Simulation summary

We ran PBE on a sheet of MoWS2Te2 (remark: doubtful: the cell and its end members may not have kept one structure) and found that its energy of mixing from WSTe and MoSTe as such sheets is -2.848 meV/atom.